Simulation summary

crystal, symmetry, method, mean phonon thermal conductivity κ_ph at a temperature of 300 K [W m⁻¹ K⁻¹], Tr(κ_L)/3 at 300 K with zero isotopic mass variance [W m⁻¹ K⁻¹]
LiHfRhSn, F-43m, r2SCAN, 16.88, 18.13